{"compound": "GaAl2N3", "space_group": "P3m1", "system": "ε_biax = +1% in the (0001) plane", "method": "PBE", "length of lattice vector a [Å]": 3.178, "cell length c [Å]": 7.682, "density [g cm⁻³]": 4.095, "mean NN distance [Å]": 1.918, "shortest center-to-vertex distance in the Al coordination polyhedron [Å]": 1.898, "longest Al–neighbour distance in the first coordination sphere [Å]": 1.933}
{"compound": "Ba2LaRuS6", "space_group": "R-3", "system": "at 1.5 GPa", "method": "PBE", "remark": "doubtful", "N(E) within ~0.2 eV of EF [states/eV per atom]": 0.520, "spin polarization around the Fermi energy [%]": -50.24, "maximum site-projected spin moment [μB]": 1.515}
{"compound": "HfTiCSi", "space_group": "R3m", "system": "+4.5% biaxial strain in the (0001) plane", "method": "r2SCAN", "volume [Å³ per atom]": 15}
{"compound": "SnGeC14", "space_group": "P-4m2", "system": "+1% biaxial strain in (001), no Poisson relaxation", "method": "PBE", "mean NN distance [Å]": 1.682, "shortest center-to-vertex distance in the Sn coordination polyhedron [Å]": 1.957, "longest Sn–neighbour distance in the first coordination sphere [Å]": 1.957}
{"compound": "SiWO5", "space_group": "Pm", "system": "ε_biax = +1% in the (001) plane", "method": "PBEsol", "volume [Å³ per atom]": 14}
{"compound": "SiC", "space_group": "P-6m2", "experiment": "SiC (3C, F-43m): Debye temperature 1200 K (300 K); SiC (phase not stated): Poisson's ratio 0.19 (298 K), longitudinal speed of sound 11400 m/s, transverse speed of sound 7.43 km/s (ultrasonic)", "method": "LDA", "elastic stiffness coefficient c33 [GPa]": 559.6, "elastic stiffness coefficient c44 [GPa]": 112.8, "Poisson's ratio (Hill)": 0.178, "longitudinal sound velocity vl (polycrystalline) [km s⁻¹]": 11.77, "transverse acoustic velocity vT in polycrystalline form [km s⁻¹]": 7.367, "elastic Debye temperature θD [K]": 1099}
{"compound": "La2Sc2SnSi", "space_group": "I4mm", "system": "+1% biaxial strain in the (001) plane, other dimensions held", "method": "MACE-MPA-0 (machine-learned potential)", "energy relative to the unstrained structure [meV/atom]": 2.083, "half-trace of the in-plane stress tensor (compression negative) [GPa]": 1.200}
{"compound": "Sr2LaBiO6", "space_group": "P4/mmm", "method": "MACE-MPA-0 (machine-learned potential)", "formation energy from the elements [eV per atom]": -2.3}
{"compound": "K2Pb2Se5", "space_group": "C2/c", "method": "HSE06@PBE", "calculated direct band gap [eV]": 1.826}
{"compound": "ScHf2Nb", "space_group": "Pmm2", "system": "-3% biaxial strain in (001), no Poisson relaxation", "method": "MS2", "N(E) within ~0.2 eV of EF [states/eV per atom]": 0.895, "Fermi-surface average of vF [10⁵ m/s]": 3.063, "energy relative to the unstrained structure [meV/atom]": 33.65, "half-trace of the in-plane stress tensor (compression negative) [GPa]": -8.719}
{"compound": "Pd3RuGe2Si2", "space_group": "Pm", "method": "MACE-MPA-0 (machine-learned potential)", "volume [Å³ per atom]": 15}
{"compound": "NaSmS2", "space_group": "P4/mmm", "system": "ε_biax = -1.6% in the (001) plane", "method": "PBE", "length of lattice vector a [Å]": 4.027, "cell length c [Å]": 5.606, "density [g cm⁻³]": 4.338, "mean NN distance [Å]": 2.803, "shortest center-to-vertex distance in the Na coordination polyhedron [Å]": 2.803, "longest Na–neighbour distance in the first coordination sphere [Å]": 2.848}
{"compound": "MgCd2SnO4", "space_group": "P3m1", "system": "on the lattice of MgCd2ZnO4", "method": "PBEsol", "N(E) within ~0.2 eV of EF [states/eV per atom]": 0.140}
{"compound": "Ta3NbO10", "space_group": "Pm", "system": "ε_biax = -1.6% in the (001) plane", "method": "LDA", "calculated direct band gap [eV]": 2.344}
{"compound": "InGa2AlO6", "space_group": "R3", "method": "HSE06@PBE", "calculated band gap [eV]": 4.3}
{"compound": "Lu2Ni12P7", "space_group": "P-6", "system": "ε_biax = +1.5% in the (0001) plane", "method": "PET-OMAD-S (machine-learned potential)", "energy relative to the unstrained structure [meV/atom]": 4.301, "half-trace of the in-plane stress tensor (compression negative) [GPa]": 3.946}
{"compound": "KTlAl2F8", "space_group": "Cmmm", "system": "ε_biax = +2% in the (001) plane", "method": "HSE06@PBE", "calculated direct band gap [eV]": 7.255}
{"compound": "TeO2", "space_group": "P4_2/mnm", "method": "PW91", "remark": "doubtful: it includes the strain energy of another functional's geometry", "energy difference ΔE with respect to the P212121 phase [meV/atom]": 81.75}
{"compound": "Ti3HfSi4", "space_group": "Pmmm", "method": "PET-OMAD-S (machine-learned potential)", "formation energy from the elements [eV per atom]": -0.6}
{"compound": "ZnTe", "space_group": "R3m", "experiment": "ZnTe (cubic, F-43m): density 5.72 g/cm³ (298 K)", "method": "PBEsol", "density [g cm⁻³]": 5.743, "mean NN distance [Å]": 2.625, "length of lattice vector a [Å]": 4.285, "cell length c [Å]": 52.64, "avg. NN distance at the Te site (4 neighbors) [Å]": 2.627}
{"compound": "WMo", "space_group": "Cmmm", "system": "ε_biax = -3% in the (001) plane", "method": "PET-OMat-S (machine-learned potential)", "energy relative to the unstrained structure [meV/atom]": 45.93, "half-trace of the in-plane stress tensor (compression negative) [GPa]": -16.29}
{"compound": "Pb4SSeTe2", "space_group": "Pmm2", "system": "+1.6% biaxial strain in (010), no Poisson relaxation", "method": "PET-OMAD-S (machine-learned potential)", "energy relative to the unstrained structure [meV/atom]": 5.863, "half-trace of the in-plane stress tensor (compression negative) [GPa]": 1.789}
{"compound": "MgZn5O6", "space_group": "P31m", "system": "ε_biax = -1% in the (10-10) plane", "method": "LDA", "energy relative to the unstrained structure [meV/atom]": 1.167, "half-trace of the in-plane stress tensor (compression negative) [GPa]": -1.629}
{"compound": "Ag10Cu2Sn3Sb", "space_group": "Pm", "method": "revPBE+D3(BJ)", "remark": "doubtful: it includes the strain energy of another functional's geometry", "formation energy from the elements [eV per atom]": 0.0}